Calculated properties

Q: What does DFT (PBEsol) give for monoclinic cesium lead iodide (Cs$_{2}$PbI$_{4}$) (C2/m)?
A: The formation energy per atom is -1.34 eV/atom.

Task: estimate the HSE06 hybrid DFT result for MgLaAgIn (F-43m) (remark: doubtful: it includes the strain energy of another functional's geometry).
Answer: formation energy per atom -0.42 eV/atom

Task: estimate the r2SCAN meta-GGA result for tetragonal ordered In$_{0.75}$Al$_{0.25}$Bi (P$\bar{4}$m2).
Answer: formation energy per atom -0.05 eV/atom

Task: estimate the N12 result for monoclinic ordered In$_{0.5}$Ga$_{1.5}$CuO$_{3}$ (C2/m).
Answer: formation energy per atom -1.32 eV/atom

Task: estimate the HSE06 hybrid DFT result for Ti3VC2Sb2 (P3m1) (remark: doubtful: it includes the strain energy of another functional's geometry).
Answer: formation energy per atom -0.71 eV/atom

Q: What does RPA@r²SCAN give for MgHf3O4 (Pm-3m)?
A: The formation energy per atom is -2.13 eV/atom.

Task: estimate the PET-OMat-S (machine-learned potential) result for orthorhombic Rh$_{3}$PtAl$_{4}$ intermetallic (Pmmm).
Answer: formation energy per atom -1.04 eV/atom

Q: What does DFT (PBEsol) give for monoclinic Ti$_{2}$TaCu$_{3}$ intermetallic (P2/m)?
A: The formation energy per atom is 0.00 eV/atom.